DFT results

Al7 As5 P2 (No. 160), Ge on the Al site (GeAl) (site 5 of 7), dopant: Ge, 14.3% by DFT-PBE -> cell length a 4.053 Å, c 67.89 Å, average of the 4 shortest interatomic distances from the doping site 2.438 Å, change in cell volume per atom 1.102 %
Mo1 Se3 Te1 W1 (No. 156), neutral vacancy on the W sublattice (VW), 24 atoms/cell by HSE03 -> net spin magnetic moment per cell 0.000 μ_B, maximum atom-resolved spin moment 0.000 μ_B
Al1 Ga1 P2 (No. 8) by DFT (r2SCAN) -> atomic volume 20.4 Å^3/atom
Bi2 Rb1 (No. 141) by DFT-PBE -> electronic DOS in a window of about ±0.4 eV centered on the Fermi energy 0.579 states/eV per atom
Sn2Ge2Te3Se (Cm) by DFT-PBE -> atomic volume 30.2 Å^3/atom
CuAu-ordered Ga2PAs by SevenNet-0 (machine-learned potential) -> highest zone-center phonon frequency of the computed cell 314.8 1/cm
Ge1 Rh1, (100) surface slab, thickness of about 9 Å, with substitution of the outermost Ge by Si by WC -> electron work function 4.92 eV
Cl1 In1 O1 (No. 59), ultrathin sheet, number of layers: 1 by PBE+D3(BJ) (remark: doubtful) -> orientationally averaged effective hole mass (harmonic average) 1.345 m_e
Al12 Mo1 (No. 204), neutral interstitial B (B_i), supercell size: 26 atoms, chemical potential limit: Mo-rich by DFT-PBE (remark: doubtful) -> defect formation energy 0.91 eV
α-TiPt, (001) face, 9.6 Å thick by DFT-PBE -> calculated band gap 0.00 eV
Al1 N1, (001) surface slab, thickness of about 8 Å, with substitution of the outermost Al by Sc by DFT (r2SCAN) -> electron affinity χ 1.65 eV
C1 Mo1 W1 (No. 119), neutral interstitial H (H_i), 30-atom host supercell, chemical potentials taken from the elemental phases by PET-OMAD-S (machine-learned potential) -> defect formation energy -0.14 eV